First-principles data

CaEu2TaO6 (P2_1/c, monoclinic) by r²SCAN => minimum Ta–O interatomic distance 1.99 Å, minimum Ca–O interatomic distance 2.29 Å, minimum Eu–O interatomic distance 2.35 Å
W2FeRh9 (P4/mmm) by r²SCAN => g(E_F) 0.56 per eV per atom
HfCo4Sn6 (I-42m, tetragonal) by r²SCAN => g(E_F) 0.47 per eV per atom
NbRhAu (I4mm, tetragonal) by r²SCAN => bulk modulus B 209 GPa
Nb3NiN (Cmcm) by r²SCAN => ΔE_f -0.7 eV atom⁻¹
Sr2ScRhO5 (Cmc2_1, orthorhombic) by r²SCAN => V_zz at the Sc nucleus 2.88 ×10²¹ V/m², EFG asymmetry parameter η at the Sc site 0.75, magnitude of the Sc quadrupole coupling constant 15.3 MHz, max. NQR freq. (Sc) 3.08 MHz, V_zz at the Rh nucleus -6.35 ×10²¹ V/m², EFG asymmetry parameter η at the Rh site 0.49
In5ICl4 (C2/m, monoclinic) by r2SCAN+rVV10 => effective mass of electrons 0.36 m_0
Dy2Co(SO4)2(TeO3)2 (P-1) by r2SCAN+U => opposite-spin valence band edge below the VBM 0.04 eV, energy separation between the spin-up and spin-down conduction band minima 0.37 eV
Sc2Cu2Zn (Immm, orthorhombic) by r²SCAN => Sc-3d N(E_F) per eV per Sc atom 1.32, Cu-3d N(E_F) per eV per Cu atom 0.099, Zn-3d N(E_F) per eV per Zn atom 0.014
BaAgAl6 (P4/mmm, tetragonal) by r²SCAN => abs. cross section per particle volume (small sphere in water, 400–700 nm) 9.6 μm²/μm³, abs. cross section per particle volume (small sphere in water, 700–1350 nm) 5.7 μm²/μm³
V6Ru5Pt (Cmmm, orthorhombic), 99Ru Mössbauer spectroscopy by r²SCAN => mean IS (vs. metallic Ru) 0.04 mm/s
YPtCuGa2 (P4/nmm, tetragonal) by r²SCAN => R(450 nm) 41 %, R(550 nm) 58 %, R(633 nm) 65 %, R(650 nm) 66 %